Calculated properties

We ran r2SCAN+rVV10 on the rhombohedral LaAlO₃ (01-12)/TiO₂ (112) [I4₁/amd] interface and found that its shortest interfacial contact distance is 1.81 Å.
We ran r2SCAN+rVV10 on P213 PdGa(100) on Pca21 ZrO2(100) and found that its shortest interfacial contact distance is 1.95 Å and its interface dipole is 0.543 eV.
We ran r2SCAN+rVV10 on the cubic RbH (100)/cubic InP (100) interface and found that its shortest interfacial contact distance is 1.43 Å and its interface dipole is -4.26 eV.
We ran r2SCAN+rVV10 on P-3m1 Sb2Te(0001) on Pm-3m Sr3BiN(110) and found that its shortest interfacial contact distance is 3.23 Å and its interface dipole is 2.04 eV.
We ran r2SCAN+rVV10 on Fm-3m Al(111) on Fd-3m MgAl2O4(111), fit 3 and found that its shortest interfacial contact distance is 1.84 Å and its interface dipole is 3.69 eV.
When the rhombohedral Y₂C (10-14)/monoclinic LuNbO₄ (010) interface is calculated with r2SCAN+rVV10, the shortest interfacial contact distance is 2.18 Å and the interface dipole is -1.16 eV.
We ran r2SCAN+rVV10 on P4/mmm FePt(100) on P21/c LaTaO4(001) and found that its shortest interfacial contact distance is 2.02 Å and its interface dipole is 1.84 eV.
When the orthorhombic Si₂CN₄ (100)/trigonal SiO₂ (10-11) interface, fit 2 is calculated with r2SCAN+rVV10, the shortest interfacial contact distance is 1.61 Å.